## OH-terminated α-cristobalite SiO2(101) bearing 4.9 single Si–OH groups per square nanometer, N atom (in C4H13MoN2; bonded to 2 C and Mo; N-C 1.46 Å, N-Mo 1.90 Å) of the adsorbed product of the step O-Mo(NMe2)3* → O-MoH(NMe2)2* + MeN=CH2 (earlier: Mo(NMe2)4 binds at O-H and loses NMe2 as HNMe2), surface coverage 0.61 nm⁻²
HSE06 ΔSCF on r2SCAN+rVV10 geometries results
remark: not checked against measurements; not fully relaxed in its magnetic state; the product may have lower forms
core-level N 1s binding-energy shift (relative to N bonded to 2 C and Mo in gaseous Mo(NMe2)4): 0.97 eV

## aqueous [As(HPO4)(OH)4]⁻, trigonal bipyramidal, singlet, ligand bound by 1 phosphoryl O, protonated at phosphoryl O; ligand, in any protonation state: phosphate
ωB97M-V/SMD//B3LYP-D4 with no outer waters results
intrinsic atomic orbital charge on As: 2.16 e
intrinsic atomic orbital charge on the HPO4 ligand: -1.44 e
mean intrinsic atomic orbital charge per hydroxide ligand: -0.43 e
intrinsic atomic orbital charge on the most positive H: 0.425 e

## a free-standing (001) film of 6 cation layers cut from β (C2/m) Ga2O3, indexed on a 12.2 × 3.0 × 5.8 Å cell, at +2% biaxial strain, bare
r2SCAN+rVV10 results
remark: not checked against measurements; the k-mesh can miss a band edge
electron affinity (from the bulk band edge, mean of both faces): 6.64 eV

## bare Cu2O(111), ordered monolayer of the alcohol C10H5F17O (R-OH → RO* + H*, R = 1H,1H,2H,2H-perfluorodecyl, H* on a surface anion)
r2SCAN+rVV10 on rev-vdW-DF2 geometries results
remark: not checked against measurements; a non-stoichiometric surface may be more stable; a small difference, which magnifies errors; at one density or more, protons moved, so the layer isn't quite the equation's product; at one density or more, includes a rearrangement of the surface
reaction energy per added molecule (on going from 2.15 to 3.23 per nm², negative if favourable): -2.5 eV

## zinc-blende SiGe (F-43m, No. 216), carbon interstitial (C(i)), ordered alloy, total magnetic moment 1 μB for q = +1 and 0 μB for q = 0
r2SCAN results
remark: such energies were too low in their lab check
vertical emission energy if radiative (electron capture at charge +1): 0.58 eV
vertical photoionization energy (electron release from charge 0): 0.75 eV
vertical photoionization energy (hole release from charge +1): 0.20 eV

## β-Si3N4 (P6_3/m, No. 176), vacancy–boron complex (VN–BSi), charge state 0, at the N site with 3 Si neighbors at 1.73 Å
r2SCAN results
remark: the vacancy's electrons may be shared out unevenly
Bader charge of N (mean over 3 atoms 1.9 Å from the defect's centre): -2.28 e
Bader charge of Si (mean over 2 atoms 2.4 Å from the defect's centre): 2.29 e
Bader charge of N (one atom 2.8 Å from the defect's centre): -2.29 e
Bader charge of N (mean over 2 atoms 3.0 Å from the defect's centre): -2.31 e
Bader charge of N (mean over 2 atoms 3.1 Å from the defect's centre): -2.30 e
Bader charge of Si (mean over 2 atoms 3.4 Å from the defect's centre): 3.08 e

## gaseous LaO⁻, anion of: lanthanum monoxide
ωB97M-V//ωB97X-D3(BJ) results
remark: the ion may have a lower form
ground-state spin multiplicity: 1

## one Li atom on free-standing monolayer h-BN with a single B vacancy, at 6% biaxial tension, adatom at its binding site
r2SCAN+rVV10 results
Bader charge of Li: 0.90 e
Hirshfeld moment of Li: 0.02 μB
net spin moment: 2 μB
shortest Li-N distance: 2.02 Å

## LaPd3S4 (Pm-3n), r2SCAN structure
PBEsol results
ballistic conductance per area (across the (001) plane): 0.239 ×10¹⁵ S/m²
ballistic conductance per area (across the (110) plane): 0.264 ×10¹⁵ S/m²
ballistic conductance per area (across the (111) plane): 0.276 ×10¹⁵ S/m²

## gas-phase ligand-exchange reaction BBr3 + SiH3N(CH3)2 → BBr2N(CH3)2 + SiH3Br
ωB97X-D3(BJ) results
activation entropy at 298 K and 1 bar (from separated reactants, singlet path): -198.3 J/(mol K)
zero-point contribution to the activation enthalpy (from separated reactants, singlet path): 9.9 kJ/mol

## 4H-SiC, vacancy–aluminum complex (VC–AlSi), 4H polytype, charge 0, spin 1/2, on the hexagonal site of C and the quasi-cubic site of Si, about Cs symmetry, nucleus: Si with 3 C at 1.87 to 1.88 Å, with the most spin
DD-PBE0 on HSE06 geometries results
remark: the isotropic part lacks core polarization
isotropic ²⁹Si hyperfine coupling a: -325 MHz
axial ²⁹Si hyperfine coupling b (A∥ = a + 2b): -47.5 MHz

## a 5-atom Ir cluster on TiN(111), with a full layer of NH in the places of the next N, lowest form found, unreacted with the surface
PBEsol results
remark: the same calculation in r2SCAN+rVV10 missed its lab check; rests on an intact structure that is metastable against reacting with the surface; an idealized termination
binding energy per atom against isolated adatoms (positive if bound): 0.75 eV
energy to detach one atom as an isolated adatom: 1.17 eV
energy per atom relative to the bulk metal: 3.20 eV
binding energy per atom against free atoms (positive if bound): 5.18 eV
energy to split into adsorbed clusters of 3 and 2 atoms: 2.67 eV

## S-doped Σ3 (111)[1-10] symmetric tilt grain boundary of fcc Rh, areal solute density 1/0.75 nm⁻²
r2SCAN results
remark: not checked against measurements; the host has moments that may be an artifact
free-surface segregation energy from a substitutional site in bulk Rh (negative if bound) (solute left where the cleavage finds it): -2.20 eV

## H-transfer step from adsorbed CH3CHOH to the Co(0001) surface, CH3CHOH* → CH3CHO* + H*
optB88-vdW//rev-vdW-DF2 results
remark: the same calculation in rev-vdW-DF2 missed its lab check
activation barrier from the adsorbed reactant: 0.76 eV

## Cl-terminated Ge(111), reaction GeH2(g) + Cl* → GeH2Cl* (insertion in a surface bond) at a surface Ge atom, surface supercell of 1.25 nm²
transition-state theory on rev-vdW-DF2//r2SCAN+rVV10 results
remark: not checked against measurements; other bonds change too; the saddle may be that of another motion
log10 of the rate of crossing the barrier in s⁻¹ (from the gas at 1 Torr, per free site, 300 °C): 4.7
log10 of the rate of crossing the barrier in s⁻¹ (from the gas at 1 Torr, per free site, 400 °C): 4.2
log10 of the rate of crossing the barrier in s⁻¹ (from the gas at 1 Torr, per free site, 500 °C): 3.8
log10 of the rate constant of crossing the barrier in s⁻¹ (from the adsorbed state, 300 °C): 8.9
log10 of the rate constant of crossing the barrier in s⁻¹ (from the adsorbed state, 400 °C): 9.5
log10 of the rate constant of crossing the barrier in s⁻¹ (from the adsorbed state, 500 °C): 9.9

## HfF4 adsorbed on Ru(0001), with a quarter layer of O in hcp hollows (2×2), coverage 0.99 per nm², intact
rev-vdW-DF2 results
remark: not checked against measurements
adsorption energy (negative if bound): -1.10 eV

## amorphous indium gallium zinc oxide with an atomic ratio of In:Ga:Zn = 1:1:2, O atom (bonded to 1 In, 1 Ga and 1 Zn; 3.00 Å from the defect) at an O vacancy holding one H (charge -1; as H on metal; the missing O was bonded to 1 In, 1 Ga and 2 Zn; nearest metals Zn at 1.9 Å, Zn at 1.9 Å, In at 2.5 Å, Ga at 2.9 Å and In at 3.4 Å)
LAK on r2SCAN geometries results
remark: such values missed their lab check; a learned potential made the glass; it may ionize in a larger cell; metals trap two of the electrons, and in HSE06 such forms are almost never as stable as charge +1; includes a lasting rearrangement of the glass
quadrupole coupling C_Q of ¹⁷O: 3.50 MHz

## a-InGaZnO4 (cooling rate 270 K/ps), In atom (bonded to 5 O; to 6 O without the defect; 2.15 Å from the defect) at an O vacancy holding one H (charge +1; as H on metal; the missing O was bonded to 2 In and 2 Ga; nearest metals Ga at 1.9 Å, In at 2.2 Å, Ga at 2.6 Å, In at 2.8 Å and In at 3.5 Å)
r2SCAN results
remark: not checked against measurements; a learned potential made the glass; without the cell's charged background, about 0.2 eV higher per unit of positive charge; with the core hole its sign may differ
initial-state In 1s binding-energy shift (relative to its element's mean in the defect-free film): 0.09 eV
initial-state In 1s binding-energy shift (relative to the same atom without the defect): 0.32 eV

## isolated Te⁰–Bi⁰ atom pair, lowest electronic state found, interaction energy divided by the bare nuclear Coulomb repulsion
scalar-relativistic r2SCAN results
remark: not checked against measurements; lacks spin-orbit coupling, which matters here
screening function (2 Å apart): 0.000131
screening function (2.2 Å apart): -9.24e-06
screening function (2.4 Å apart): -7.86e-05

## tetragonal P42/nmc Hf0.5Zr0.5O2 with Ba substituting 3.12% of the cation sites and charge-compensating vacancies on 1.56% of the O sites, lattice-matched to the polar phase's (111) plane under -1% biaxial strain, own minimum-energy orientation, cation disorder from a single Zr16Hf15BaO63 SQS
r2SCAN results
remark: the same calculation in r2SCAN+rVV10 missed its lab check; the tetragonal cell is distorted, and is tetragonal only on average
mean static permittivity (at fixed strain): 30.4
static permittivity normal to the film (at fixed strain, with its fourfold axis at about 55° to the film's normal): 30.8
lowest principal static permittivity (at fixed strain): 27.3
middle principal static permittivity (at fixed strain): 30.9
highest principal static permittivity (at fixed strain): 33.1

## gaseous MoBr3, name: molybdenum tribromide
binary-encounter-Bethe (BEB) theory on Hartree-Fock orbitals with an ωB97M-V threshold results
remark: not checked against measurements; Hartree-Fock's electronic state may differ from DFT's
total electron-impact ionization cross section at 70 eV: 15.7 Å²
total electron-impact ionization cross section at 100 eV: 14.9 Å²
total electron-impact ionization cross section at 200 eV: 11.4 Å²
total electron-impact ionization cross section at 500 eV: 6.50 Å²
total electron-impact ionization cross section at 1000 eV: 3.89 Å²

## dissociation of ReO2(OH) into ReO(OH) and O in the gas phase
ωB97M-V//ωB97X-D3(BJ) results
remark: not checked against measurements
bond dissociation energy at 0 K: 6.75 eV

## lone Ru adatom on the In-alloyed Cu(100) surface, with In in 25% of top-layer sites
RPBE results
remark: not checked against measurements; the adatom is metastable, as it's lower once it enters or rearranges the surface; it may sink or react before it hops; the added element's arrangement is assumed
hopping diffusion barrier in the easiest direction: 0.594 eV
barrier for exchange with a surface atom: 0.136 eV

## hydroxylated m-ZrO2(-111) with 4.5 bridging OH groups per nm², reaction O-H* + HfCl4 → O-HfCl3* + HCl (first ligand exchange), surface supercell of 1.33 nm²
transition-state theory on rev-vdW-DF2//r2SCAN+rVV10 results
remark: r2SCAN+rVV10 missed its lab check on barriers; a more strongly bound state lies off this path; the products lie above the transition state
log10 of the rate constant of crossing the barrier in s⁻¹ (from the adsorbed state, 100 °C): 1.2
log10 of the rate constant of crossing the barrier in s⁻¹ (from the adsorbed state, 200 °C): 3.6
log10 of the rate constant of crossing the barrier in s⁻¹ (from the adsorbed state, 300 °C): 5.1
log10 of the rate constant of crossing the barrier in s⁻¹ (from the adsorbed state, 400 °C): 6.1

## GaN, silicon on the nitrogen site (SiN), net spin moment: 0 μB for charge +3, 1 μB for charge +2
HISS results
remark: it has rearranged away from the named sites; one charge is never the lowest (negative U); the same atoms are lower as another defect
mass-weighted displacement ΔQ between the charge states (+3/+2): 2.57 amu^½ Å
largest displacement of an atom between the charge states (+3/+2): 0.18 Å

## gaseous TaOI2⁻, anion of: diiodooxotantalum
ωB97M-V//ωB97X-D3(BJ) results
remark: a ground state's spin is unsure
ground-state spin multiplicity: 3

## a-In-Zn-O (cation ratio In:Zn = 5:1), O atom (bonded to 3 In at 2.04 to 2.10 Å), quenched sample no. 1, free of defects
LAK on r2SCAN geometries results
remark: such values missed their lab check; a learned potential made the glass
quadrupole coupling C_Q of ¹⁷O: 4.59 MHz

## surface decomposition of CH2CCH* to CHCCH* + H* on the Si termination of TaSi2(10-12)
harmonic transition-state theory on rev-vdW-DF2 results
remark: this method missed its lab check on barriers; the surface itself rearranges
log10 of the forward rate constant in s⁻¹ (200 °C): 6.3
log10 of the forward rate constant in s⁻¹ (300 °C): 7.5
log10 of the forward rate constant in s⁻¹ (400 °C): 8.4
log10 of the backward rate constant in s⁻¹ (300 °C, per site at unit coverages): 5.6

## CsCl-type NiBe, cell and coordinates from the r²SCAN meta-GGA
PBEsol results
remark: the lattice has imaginary phonons at 295 K in one or more functionals
product ρλ of resistivity and mean free path (constant mean free path): 7.15 ×10⁻¹⁶ Ω m²

## the Al vacancy on Al/Ni-terminated CsCl-type NiAl(211), ideal cut
r2SCAN results
remark: not checked against measurements
Vineyard attempt frequency (along [01-1]): 52 THz
magnitude of the saddle's imaginary frequency (along [01-1]): 2.8 THz

## O vacancy close to the o-Hf0.5Zr0.5O2(100)/a-SiO2 heterointerface, 2.1 Å from interface 2 in a-SiO2, coordinated by 2 Si
HSE06 results
remark: one site in one model; a metastable level; this method missed its lab check
transition level above valence band of orthorhombic Hf0.5Zr0.5O2 (+1/0): 0.57 eV
transition level below conduction band of orthorhombic Hf0.5Zr0.5O2 (+1/0): 5.00 eV
transition level above valence band of amorphous SiO2 (+1/0): 1.07 eV
transition level below conduction band of amorphous SiO2 (+1/0): 6.40 eV

## gas-phase ligand exchange Mo(N(CH3)2)4 + Al(CH3)2Cl → Mo(N(CH3)2)3Cl + Al(N(CH3)2)(CH3)2
PBE0-D3(BJ)//ωB97X-D3(BJ) results
remark: not checked against measurements
reaction enthalpy at 298 K: 10.7 kJ/mol